Simulation summary

formula  case  theory  remark  result
surface reaction Al(CH3CH(CH2)CH3)3(ads) → Al(CH3CH(CH2)CH3)2(ads) + CH3CH(CH2)CH3(ads) on IrAl(110) with mixed Al/Ir termination  -  rev-vdW-DF2  this method puts whole depositions too far uphill  reaction energy E_rxn, non-interacting separate adsorbates -1.04 eV
the reaction SiH4* → SiH3* + H* on Si-terminated tetragonal MoSi2(112)  -  r²SCAN+rVV10//rev-vdW-DF2  not checked against measurements  reaction energy E_rxn, non-interacting separate adsorbates -1.25 eV
fluorinated rutile TiO2(110) surface with 5.2 terminal and 5.2 bridging F atoms per nm²  etch step *TiF2 + HCl(g) → *TiF2-Cl + H (on 1 O) (HCl splitting its H-Cl bond), at a site where one Ti atom starts bonded to O at 1.86, O at 1.90, O at 1.90, O at 2.02, F at 1.97, F at 1.97 Å, 1.15 nm² cell  rev-vdW-DF2//r²SCAN+rVV10  not checked against measurements; a surface atom is also pulled from its site; sensitive to the slab's thickness; the surface is metastable, as it has a lower form  reaction energy with the separated reactants as the zero of energy 0.78 eV
H atom transfer from adsorbed PH3 to the Si-terminated NiSi2(111) surface, leaving PH2*  -  rev-vdW-DF2  not checked against measurements  reaction energy E_rxn, non-interacting separate adsorbates -0.66 eV
CH3C(CH2)N(ads) → CH3CCH2(ads) + N(ads) on Al-terminated θ-phase CuAl2(001)  -  optB88-vdW//rev-vdW-DF2  not checked against measurements  reaction energy E_rxn, non-interacting separate adsorbates -0.60 eV
*NH3 → *NH2 + *H on C2H5*-precovered Ru(10-15), 5.9 C2H5* nm⁻²  1.35 nm² cell  rev-vdW-DF2  not checked against measurements; the layer rearranges into a lower form than its reference; the layer has a lower arrangement that the search missed; the search may have missed a lower arrangement of the layer  reaction energy E_rxn, non-interacting separate adsorbates -0.49 eV
organosilicate glass (SiCOH) with CH3/Si = 1 (Si22C22O33H66 model)  reaction Si-O + NH3 → Si-NH2 + H-O of one molecule with one Si-O bond, at one 1.63 Å bond picked as typical, with the attacked Si bonded to 3 O and 1 C, and the leaving O to 2 Si at an angle of 133° to the bond  r²SCAN on r²SCAN+rVV10 geometries  the same calculation in r2SCAN+rVV10 missed its lab check on reaction energies; the glass is a bond-switching model  energy of reaction from the separated gas molecule and glass, negative when energetically favored 0.79 eV
non-crystalline Si3N4 with 4.3 surface NH2 and 4.3 surface NH per square nanometer  reaction N-H* + HfCl4 → N-HfCl3* + HCl at a full inhibitor layer of 1,2,4-triazole (bound by triazole + NH2* → C2H2N3* + NH3; 3.4 per nm²), less one molecule per cell,, 1.16 nm² cell  rev-vdW-DF2//r²SCAN+rVV10  not checked against measurements; its edge-sharing tetrahedra may be unusually reactive; one patch of a glass that a learned potential made; the slab has a lower form  energy change of reaction from isolated reactants to adsorbed products 0.43 eV; energy of the separated products relative to the separated reactants 0.65 eV
the reaction OCCHCO* → CHCO* + CO* on Co(0001)  -  RPBE//rev-vdW-DF2  not checked against measurements  reaction energy E_rxn, non-interacting separate adsorbates -0.91 eV
clean silicon (001) 2×1 surface under an equibiaxial in-plane strain of −3.0%  reaction Sb (second layer) + Si (top layer) → Sb (top layer) + Si (second layer) (direct exchange between the top two layers; the two bonded atoms swap places directly, with no adatom or vacancy to help), 2.22 nm² cell  HSE06-D3(BJ)//r²SCAN+rVV10  not checked against measurements  energy of the products relative to the reactants -1.23 eV
amorphous HfO2 surface with an OH density of 6.7 nm⁻²  reaction O-H* + Hf(MeCp)2Me2 → O-Hf(MeCp)2Me* + CH4 (Hf(MeCp)2Me2 = dimethylbis(methylcyclopentadienyl)hafnium) at a full inhibitor layer of (dimethylamino)trimethylsilane (bound by SiMe3(NMe2) + H* → SiC3H9* + C2H7N; 2.5 per nm²), less one molecule per cell,, 1.19 nm² cell  optB88-vdW//r²SCAN+rVV10  not checked against measurements; one patch of a glass that a learned potential made; other bonds change too  energy change of reaction from isolated reactants to adsorbed products -2.77 eV; energy of the separated products relative to the separated reactants -2.55 eV
Cu2O(100) with 5.6 bridging OH/nm² (model of native copper oxide)  reaction Ru(chd)(CO)3 → Ru(chd)(CO)2* + CO (Ru(chd)(CO)3 = tricarbonyl(1,3-cyclohexadiene)ruthenium), 1.43 nm² cell  HSE06-D3(BJ)//r²SCAN+rVV10  not checked against measurements  energy change of reaction from isolated reactants to adsorbed products 0.18 eV; energy of the separated products relative to the separated reactants 0.61 eV; annealed-surface reaction energy, separated reactants to separated products 0.42 eV; desorption energy of the gaseous by-product 0.43 eV